DFT results

When a neutral vacancy on the oxygen sublattice (next to 1 Ge and 2 Pd) in a sheet of Pd2GeO6 (27-atom simulation cell, with respect to the elemental phases) is calculated with DFT-r2SCAN, the ΔEf is 2.27 eV.

We ran PET-OMat-S (machine-learned potential) on MgCd3Zn2S6 (Cm, monoclinic) and found that its isotropic shear modulus μ (Hill approximation) is 21.38 GPa, its polycrystalline Young's modulus (Hill) is 57.01 GPa, its ν_VRH is 0.333, its longitudinal sound speed in the polycrystalline material is 4.611 km s⁻¹, its aggregate shear-wave velocity VS is 2.306 km s⁻¹ and its elastic-constant Debye temperature TD is 268.6 K.